DFT results

r²SCAN+rVV10 gives a Zr atom (bonded to 4 N, and to As of the surface) of intact adsorbed Zr(NMe2)4 on clean GaAs(110) (surface coverage 0.74 nm⁻²) a length of the shortest zirconium–nitrogen bond of 2.02 Å, a longest Zr–N bond of 2.26 Å, a Zr–As(surf) bond length of 2.88 Å and a height along the surface normal, measured from the adsorbate-free slab's topmost heavy atom of 2.4 Å.